Calculated properties

## In2GaAs2Sb in P3m1, neutral Va_Sb center, 24 atoms per supercell, pure elements as reference
r2SCAN results
remark: doubtful: it includes the strain energy of another functional's geometry
formation enthalpy: 2.1 eV

## YCu4Al8 in Immm, neutral Va_Cu center, 26 atoms per supercell, pure elements as reference
SCAN results
remark: doubtful: it includes the strain energy of another functional's geometry
formation enthalpy: 1.2 eV

## In4P3N in P-43m, neutral P_In center, 32 atoms per supercell, pure elements as reference
PBE results
formation enthalpy: 1.2 eV

## WO3 in P4/mmm, neutral Va_W center, 32-atom supercell at -0.5% equibiaxial strain parallel to (001), W-rich growth conditions
PBEsol results
remark: doubtful
formation enthalpy: 18.4 eV

## InGa3Se2S2 in P3m1, neutral Va_Se center (site 1 of 2), 32 atoms per supercell, pure elements as reference
PBE+D3(BJ) results
formation enthalpy: 2.8 eV

## Pb2ScNbO6 in Amm2, neutral Va_O center (next to 1 Nb), 30 atoms per supercell, pure elements as reference
r2SCAN+rVV10 results
formation enthalpy: 5.6 eV

## Ga6PAs3Sb2 in P1, neutral Va_Ga center (next to 1 As, 2 P and 1 Sb), 24 atoms per supercell, pure elements as reference
PBE results
remark: doubtful
formation enthalpy: 2.6 eV

## Cd6SSe5 in Cm, neutral Va_Cd center (site 4 of 6), 24 atoms per supercell, pure elements as reference
LDA results
remark: doubtful
formation enthalpy: 3.4 eV